First-principles data

We ran HSE06 ΔSCF on r²SCAN+rVV10 geometries on a C atom (bonded to 3 C, and to Hf of the surface) of intact adsorbed Ru(EtCp)2 on clean (001)-oriented monoclinic HfO2 surface (adsorbed at a surface density of 0.95 × 10¹⁴ per cm²) (remark: not checked against measurements; the surface is metastable, as it has a lower form; partly dissociated, with a bond stretched by over 18%; a bond of the surface opens; less sure, as electrons probably drifted into a level that the hole pulls down) and found that its core-level C 1s binding-energy shift (relative to C bonded to 3 C and Ru in gaseous Ru(EtCp)2) is -0.10 eV.
When a C atom (bonded to 2 C and F) of intact adsorbed hexafluorobutadiene on (-111)-oriented monoclinic ZrO2 after surface hydroxylation (4.5 × 10¹⁴ OH/cm² in bridging sites) (adsorbed at a surface density of 0.75 × 10¹⁴ per cm²) is calculated with HSE06 ΔSCF on r²SCAN+rVV10 geometries (remark: not checked against measurements), the core-level shift of C 1s relative to C bonded to 2 C and F in gaseous C4F6 is -2.37 eV.